DFT results

Crystal, Case, Functional, Remark, Reaction threshold energy from thermochemistry at 0 K [eV]
gas-phase dissociative ionization e⁻ + Pt(CO)2(CNMe) → Pt(CO)2 + CNMe⁺ + 2 e⁻, CNMe: methyl isocyanide, r²SCAN-D4//ωB97X-D3(BJ), not checked against measurements, 12.48